Crystal	Space group	System	Theory	Remark	Distance between F and its nearest neighbor Zr in the +1 charge state [Å]	Fluorine displacement from the lattice site in the +1 charge state [Å]	Distance between F and its nearest neighbor Zr in the -3 charge state [Å]	Fluorine displacement from the lattice site in the -3 charge state [Å]
orthorhombic perovskite PbZrO$_{3}$	No. 55	F-for-O substitution, on the 4g site with 2 Zr + 1 Pb neighbours at a mean 2.21 Å	DD-RSH-CAM	this charge state isn't settled	2.18	0.24	2.25	1.08